Calculated properties

## Au3O4 (P2_1/c, monoclinic)
r2SCAN results
G: 31.3 GPa
Young's modulus of elasticity: 84.0 GPa
Poisson's ratio: 0.34
calculated density: 11.1 g/cm³
bulk modulus (K): 77.8 GPa
elastic anisotropy index Aᵁ: 1.5

## ZrCoNiSn (F-43m)
r2SCAN results
real part ε1 of the complex permittivity for 633 nm light: 6.7
imaginary relative permittivity (2nk) at 633 nm: 15

## CsLiZn2H6 (C2/c, monoclinic)
r2SCAN results
energy above the hull (EAH): 14 meV atom⁻¹
cohesive energy: 2.13 eV/atom
calculated density: 2.75 g/cm³

## Sr3MnHf2O9 (P-3m1, trigonal)
r2SCAN+U results
energy separation to the next valence band of the same spin: 0.00 eV

## Na2YInBr6 (R3, rhombohedral)
r2SCAN+rVV10 results
average Bader charge of Na: 0.88 e
average Bader charge of Y: 2.10 e
average Bader charge of In: 0.76 e
average Bader charge of Br: -0.77 e

## Ta3Mn3N (I4_1md, tetragonal)
r2SCAN results
zz component of the N electric-field-gradient tensor in its principal axis system: -0.26 ×10²¹ V/m²
electric field gradient asymmetry η at the nitrogen nucleus: 0.66
absolute value of eQV_zz/h at the nitrogen nucleus: 0.130 MHz
highest NQR transition frequency for N: 0.119 MHz

## VNiPd4 (C2/m)
r2SCAN results
occupation n_3d per V atom: 3.7
mean energy of the filled vanadium 3d states measured from the Fermi level: -2.09 eV
occupation n_3d per Ni atom: 8.7
mean energy of the filled nickel 3d states measured from the Fermi level: -1.84 eV
occupation n_4d per Pd atom: 9.3
mean energy of the filled palladium 4d states measured from the Fermi level: -3.19 eV

## MnRu2Zn (P4/mmm)
r2SCAN results
net spin moment: 0.0 μB per atom

## AgInTeS (Cc, monoclinic)
r2SCAN+rVV10 results
dE_g/dP: 48.0 meV/GPa
calculated change in band gap per unit volumetric strain: -2.40 eV
calculated derivative of the smallest direct gap with respect to ln V: -2.40 eV
bulk modulus (K): 50.1 GPa

## Fe4Pd5Pt (P4/mmm)
r2SCAN results
E_form: -0.1 eV/atom

## MgAu5 (C2/m)
r2SCAN results
400–700 nm absorption cross section per volume of a sphere in water in the small-particle limit: 29 μm²/μm³
700–1350 nm absorption cross section per volume of a sphere in water in the small-particle limit: 1.9 μm²/μm³

## RaSrS2 (R-3m, rhombohedral)
r2SCAN+rVV10 results
atomic volume: 31 Å3/atom